Neutral V_Pt (next to 6 Ca and 3 Sn) in CaPtSn in P31m (27-atom cell) was studied in r²SCAN+D3(BJ)-ATM+SOC, where its density of states within about 0.4 eV of the Fermi level equals 0.443 states/eV per atom.

Neutral Ag_Au (next to 1 Ag and 7 In) in Au3Ag2In4 in P3m1 (36-atom cell) was studied in r²SCAN+SOC, where its density of states within about 0.4 eV of the Fermi level equals 0.341 states/eV per atom.

Within TPSS, Ag_Ru in CaRuRhC2 in I-4m2 (1 in 5) is found to have a density of states within about 0.4 eV of the Fermi level of 0.308 states/eV per atom.

Within BLYP, PtNi2Cu3Al6 in Fmm2 is found to have a density of states within about 0.4 eV of the Fermi level of 0.241 states/eV per atom.

Within HSE06 hybrid DFT, La_Ba in BaPt2Zn2 in I4/mmm (1 in 5) is found to have a density of states within about 0.4 eV of the Fermi level of 0.314 states/eV per atom.

ScZrRuIr in F-43m was studied in BLYP, where its density of states within about 0.4 eV of the Fermi level equals 0.388 states/eV per atom.

Within HSE06 hybrid DFT, ZrAu3 in Pmmn is found to have a density of states within about 0.4 eV of the Fermi level of 0.383 states/eV per atom.

NbPt7 in P-1 was studied in r2SCAN meta-GGA, where its density of states within about 0.4 eV of the Fermi level equals 0.765 states/eV per atom.

La3IrIn3Sn2 in P31m was studied in HSE06 hybrid DFT, where its density of states within about 0.4 eV of the Fermi level equals 0.268 states/eV per atom.

Neutral V_Bi in BaCuBi in P-6m2 (24-atom cell) was studied in DFT (PBEsol), where its density of states within about 0.4 eV of the Fermi level equals 0.500 states/eV per atom.

WCrB in Immm was studied in N12, where its density of states within about 0.4 eV of the Fermi level equals 0.549 states/eV per atom.

HfZrMoN3 in P-6m2 was studied in HSEsol, where its density of states within about 0.4 eV of the Fermi level equals 0.419 states/eV per atom.

Within r²SCAN+rVV10, neutral V_Cu (next to 8 Al, 5 Cu and 1 Mn) in MnCu3Al4 in P4/mmm (32-atom cell) is found to have a density of states within about 0.4 eV of the Fermi level of 0.269 states/eV per atom, a spin polarisation near the Fermi level of -11.63 %, a net spin moment of the cell of 11.71 μB and a largest spin moment on one atom of 3.164 μB.

Within r²SCAN+SOC, Au_Ag (site 3 of 7) in Ag7Al3 in Pm (1 in 28) (remark: doubtful) is found to have a density of states within about 0.4 eV of the Fermi level of 0.238 states/eV per atom.

Neutral V_Ti (14-fold site) in Ti4ZnN2 in Cmcm (42-atom cell) was studied in HISS, where its density of states within about 0.4 eV of the Fermi level equals 0.342 states/eV per atom.

C11b Ti2Pd was studied in SCAN, where its density of states within about 0.4 eV of the Fermi level equals 0.676 states/eV per atom.

VNiPtSi3 in I2_12_12_1 was studied in DFT (PBEsol), where its density of states within about 0.4 eV of the Fermi level equals 0.662 states/eV per atom, its spin polarisation near the Fermi level equals 26.84 %, its largest spin moment on one atom equals 0.470 μB and its energy of mixing from VNi2Si3 and VPt2Si3 in the P-4m2 structure equals 11.83 meV/atom.

Fe substituting for Mo in TaMo2 in I4/mmm (1 in 18) was studied in r2SCAN meta-GGA, where its density of states within about 0.4 eV of the Fermi level equals 0.501 states/eV per atom, its spin polarisation near the Fermi level equals 12.07 %, its net spin moment of the cell equals 1.376 μB and its largest spin moment on one atom equals 2.437 μB.

Within HSE06 hybrid DFT, Ga_Al (next to 8 Al, 2 Sc and 2 Ti) in ScTiAl6 in P4/mmm (1 in 24) is found to have a density of states within about 0.4 eV of the Fermi level of 0.325 states/eV per atom.

Within DFT (PBEsol), neutral V_Al in Rh7Al in Fm-3m (32-atom cell) is found to have a density of states within about 0.4 eV of the Fermi level of 1.060 states/eV per atom.

Within optB86b-vdW, Fe3Ni20B6 in Fm-3m is found to have a density of states within about 0.4 eV of the Fermi level of 0.775 states/eV per atom, a spin polarisation near the Fermi level of -26.19 % and a largest spin moment on one atom of 3.042 μB.

Ca3Ga4Al2 in C2/m was studied in DFT-LDA, where its density of states within about 0.4 eV of the Fermi level equals 0.409 states/eV per atom.

Within DFT (PBEsol), Zn_In in MgPt2In in P4/mmm (1 in 8) is found to have a density of states within about 0.4 eV of the Fermi level of 0.258 states/eV per atom.

Within r2SCAN meta-GGA, neutral N_i in Hf8CN7 in P2/m (32-atom cell) is found to have a density of states within about 0.4 eV of the Fermi level of 0.209 states/eV per atom.